At the BKS (force field) level, a (101)-oriented surface of stishovite (silicon dioxide) (film 4.5 angstroms in thickness) shows a specific surface energy of 3.37 J/m². As measured, SiO2 (amorphous) has a mean surface energy of 0.26 J/m² (296 K, total surface energy, anhydrous, heat of solution). At the GGA-PBE level, a nanosheet of Hf3TiSSe7 (Cm) (1L) shows a calculated lowest direct band-gap energy E_dir of 0.377 eV. According to SevenNet-l3i5 (machine-learned potential), La2Y2N3F3 (Pm) has a formation energy of -2.54 eV per atom. According to PBE+D3(BJ), a sheet of Sn2ZnO3 (P21/m) (2 layers) has a cleavage energy of 0.17 J/m². According to GGA-PBE, GeSi3O8 (Pmmm) has a cell parameter a of 2.742 Å, a unit-cell edge length b of 6.057 Å, a c lattice constant of 6.088 Å, a calculated density of 4.678 g cm⁻³, an average nearest-neighbour interatomic distance of 1.796 Å and an average distance between Ge and its 6 nearest neighbours of 1.870 Å. According to GGA-PBE, Sb on the Sn site (SbSn) (next to 2 Ge and 2 Sn) in Sn3Ge7 (Cm) (with 16.7% antimony) has a cell parameter a of 14.16 Å, a unit-cell edge length b of 4.285 Å, a c lattice constant of 10.51 Å, an average distance from the impurity site to the 4 nearest atoms of 2.781 Å and a relative change in volume per atom of 1.267 %. According to LDA, neutral antisite Se on the S sublattice (SeS) in In2Ga2SSe3 (P3m1) (+1% biaxial strain in the (0001) plane of the ordered structure, 32-atom supercell, referenced to the pure elements) (remark: doubtful: it includes the strain energy of another functional's geometry) has an E_f of 0.10 eV. At the GGA-PBEsol level, O on the N site (ON) (next to 4 Si) in GeSi5N8 (R-3m) (1 of 16 replaced) shows a substitutional energy of -0.35 eV. At the GGA-PBE level, a (010)-oriented surface of MoSi2C3 (Imm2) (film 14.5 angstroms in thickness) shows a specific surface energy of 1.50 J/m². At the PET-OMAD-S (machine-learned potential) level, Cd3ZnTe2Se2 (Cmm2) shows a cell volume per atom of 29.5 Å^3/atom. At the LDA level, SnPb3Ge4 (Amm2) shows a D(E) averaged from about 0.4 eV below to about 0.4 eV above E_F of 0.148 states/eV per atom and a maximum zone-centre vibrational frequency of the computational cell of 219.2 cm⁻¹. At the GGA-PBE level, a (11-20)-oriented surface of NaBiSSe (R3m) (film 8.2 angstroms in thickness) shows an EA of 3.11 eV.